Simulation summary

Formula & Case & Theory & Remark & Result \\
\hline
gaseous Ru(dmae)2 & name: bis(2-dimethylaminoethoxo)ruthenium & G0W0@ωB97X-D3(BJ)//ωB97X-D3(BJ) & not checked against measurements; a ground state's spin is unsure & E$_{B}$ of occupied level 1 (numbered from the HOMO, degenerate levels grouped) 6.1 eV; E$_{B}$ of occupied level 2 (numbered from the HOMO, degenerate levels grouped) 6.5 eV; E$_{B}$ of occupied level 3 (numbered from the HOMO, degenerate levels grouped) 6.5 eV; E$_{B}$ of occupied level 4 (numbered from the HOMO, degenerate levels grouped) 7.1 eV; E$_{B}$ of occupied level 5 (numbered from the HOMO, degenerate levels grouped) 7.2 eV; E$_{B}$ of occupied level 6 (numbered from the HOMO, degenerate levels grouped) 7.4 eV \\
gaseous IrOI & name: iodooxoiridium & G0W0@ωB97X-D3(BJ)//ωB97X-D3(BJ) & not checked against measurements; a ground state's spin is unsure; spin-contaminated & E$_{B}$ of occupied level 1 (numbered from the HOMO, degenerate levels grouped) 9.3 eV; E$_{B}$ of occupied level 2 (numbered from the HOMO, degenerate levels grouped) 9.9 eV; E$_{B}$ of occupied level 3 (numbered from the HOMO, degenerate levels grouped) 11.0 eV; E$_{B}$ of occupied level 4 (numbered from the HOMO, degenerate levels grouped) 11.2 eV; E$_{B}$ of occupied level 5 (numbered from the HOMO, degenerate levels grouped) 12.1 eV; E$_{B}$ of occupied level 6 (numbered from the HOMO, degenerate levels grouped) 14.3 eV \\
gaseous GeOF2 & name: difluorooxogermanium & G0W0@ωB97X-D3(BJ)//ωB97X-D3(BJ) & - & E$_{B}$ of occupied level 1 (numbered from the HOMO, degenerate levels grouped) 12.3 eV; E$_{B}$ of occupied level 2 (numbered from the HOMO, degenerate levels grouped) 14.3 eV; E$_{B}$ of occupied level 3 (numbered from the HOMO, degenerate levels grouped) 16.4 eV; E$_{B}$ of occupied level 4 (numbered from the HOMO, degenerate levels grouped) 17.2 eV; E$_{B}$ of occupied level 5 (numbered from the HOMO, degenerate levels grouped) 17.9 eV \\
gaseous TaCl4(OH) & name: tetrachloro(hydroxo)tantalum & G0W0@ωB97X-D3(BJ)//ωB97X-D3(BJ) & not checked against measurements & E$_{B}$ of occupied level 1 (numbered from the HOMO, degenerate levels grouped) 11.4 eV; E$_{B}$ of occupied level 2 (numbered from the HOMO, degenerate levels grouped) 11.8 eV; E$_{B}$ of occupied level 3 (numbered from the HOMO, degenerate levels grouped) 12.1 eV; E$_{B}$ of occupied level 4 (numbered from the HOMO, degenerate levels grouped) 12.5 eV; E$_{B}$ of occupied level 5 (numbered from the HOMO, degenerate levels grouped) 13.1 eV; E$_{B}$ of occupied level 6 (numbered from the HOMO, degenerate levels grouped) 13.3 eV \\
gaseous GeCl2(OH2) & name: aquadichlorogermanium & G0W0@ωB97X-D3(BJ)//ωB97X-D3(BJ) & - & E$_{B}$ of occupied level 1 (numbered from the HOMO, degenerate levels grouped) 10.0 eV; E$_{B}$ of occupied level 2 (numbered from the HOMO, degenerate levels grouped) 11.1 eV; E$_{B}$ of occupied level 3 (numbered from the HOMO, degenerate levels grouped) 11.6 eV; E$_{B}$ of occupied level 4 (numbered from the HOMO, degenerate levels grouped) 11.8 eV; E$_{B}$ of occupied level 5 (numbered from the HOMO, degenerate levels grouped) 12.3 eV; E$_{B}$ of occupied level 6 (numbered from the HOMO, degenerate levels grouped) 13.0 eV \\
gaseous Ga(NEtMe)3 & name: tris(ethylmethylamido)gallium & G0W0@ωB97X-D3(BJ)//ωB97X-D3(BJ) & - & E$_{B}$ of occupied level 1 (numbered from the HOMO, degenerate levels grouped) 7.8 eV \\
gaseous Ta(NtBu)(NH2) & name: amido(tert-butylimido)tantalum & G0W0@ωB97X-D3(BJ)//ωB97X-D3(BJ) & not checked against measurements & E$_{B}$ of occupied level 1 (numbered from the HOMO, degenerate levels grouped) 6.4 eV; E$_{B}$ of occupied level 2 (numbered from the HOMO, degenerate levels grouped) 9.4 eV; E$_{B}$ of occupied level 3 (numbered from the HOMO, degenerate levels grouped) 10.5 eV; E$_{B}$ of occupied level 4 (numbered from the HOMO, degenerate levels grouped) 12.1 eV; E$_{B}$ of occupied level 5 (numbered from the HOMO, degenerate levels grouped) 12.3 eV; E$_{B}$ of occupied level 6 (numbered from the HOMO, degenerate levels grouped) 13.0 eV \\
gaseous Hf(NMe2) & name: (dimethylamido)hafnium & G0W0@ωB97X-D3(BJ)//ωB97X-D3(BJ) & not checked against measurements & E$_{B}$ of occupied level 1 (numbered from the HOMO, degenerate levels grouped) 5.8 eV; E$_{B}$ of occupied level 2 (numbered from the HOMO, degenerate levels grouped) 6.3 eV; E$_{B}$ of occupied level 3 (numbered from the HOMO, degenerate levels grouped) 6.9 eV; E$_{B}$ of occupied level 4 (numbered from the HOMO, degenerate levels grouped) 8.9 eV; E$_{B}$ of occupied level 5 (numbered from the HOMO, degenerate levels grouped) 11.6 eV; E$_{B}$ of occupied level 6 (numbered from the HOMO, degenerate levels grouped) 13.3 eV \\
gaseous WBr4 & name: tungsten tetrabromide & G0W0@ωB97X-D3(BJ)//ωB97X-D3(BJ) & not checked against measurements & E$_{B}$ of occupied level 1 (numbered from the HOMO, degenerate levels grouped) 8.1 eV; E$_{B}$ of occupied level 2 (numbered from the HOMO, degenerate levels grouped) 10.8 eV; E$_{B}$ of occupied level 3 (numbered from the HOMO, degenerate levels grouped) 11.0 eV; E$_{B}$ of occupied level 4 (numbered from the HOMO, degenerate levels grouped) 11.8 eV; E$_{B}$ of occupied level 5 (numbered from the HOMO, degenerate levels grouped) 12.1 eV; E$_{B}$ of occupied level 6 (numbered from the HOMO, degenerate levels grouped) 12.8 eV \\
gaseous RuEt & name: ethylruthenium & G0W0@ωB97X-D3(BJ)//ωB97X-D3(BJ) & not checked against measurements; a species has a lower, rearranged form & E$_{B}$ of occupied level 1 (numbered from the HOMO, degenerate levels grouped) 6.8 eV; E$_{B}$ of occupied level 2 (numbered from the HOMO, degenerate levels grouped) 7.3 eV; E$_{B}$ of occupied level 3 (numbered from the HOMO, degenerate levels grouped) 8.6 eV; E$_{B}$ of occupied level 4 (numbered from the HOMO, degenerate levels grouped) 9.0 eV; E$_{B}$ of occupied level 5 (numbered from the HOMO, degenerate levels grouped) 9.2 eV; E$_{B}$ of occupied level 6 (numbered from the HOMO, degenerate levels grouped) 10.1 eV \\
gaseous B(iPr)3 & name: triisopropylborane & G0W0@ωB97X-D3(BJ)//ωB97X-D3(BJ) & - & E$_{B}$ of occupied level 1 (numbered from the HOMO, degenerate levels grouped) 9.9 eV; E$_{B}$ of occupied level 2 (numbered from the HOMO, degenerate levels grouped) 11.9 eV; E$_{B}$ of occupied level 3 (numbered from the HOMO, degenerate levels grouped) 12.0 eV; E$_{B}$ of occupied level 4 (numbered from the HOMO, degenerate levels grouped) 12.3 eV; E$_{B}$ of occupied level 5 (numbered from the HOMO, degenerate levels grouped) 12.6 eV; E$_{B}$ of occupied level 6 (numbered from the HOMO, degenerate levels grouped) 13.5 eV \\
gaseous AsCl2(OiPr) & name: dichloro(isopropoxy)arsine & G0W0@ωB97X-D3(BJ)//ωB97X-D3(BJ) & - & E$_{B}$ of occupied level 1 (numbered from the HOMO, degenerate levels grouped) 10.7 eV; E$_{B}$ of occupied level 2 (numbered from the HOMO, degenerate levels grouped) 11.0 eV; E$_{B}$ of occupied level 3 (numbered from the HOMO, degenerate levels grouped) 11.4 eV; E$_{B}$ of occupied level 4 (numbered from the HOMO, degenerate levels grouped) 11.7 eV; E$_{B}$ of occupied level 5 (numbered from the HOMO, degenerate levels grouped) 11.9 eV; E$_{B}$ of occupied level 6 (numbered from the HOMO, degenerate levels grouped) 12.3 eV \\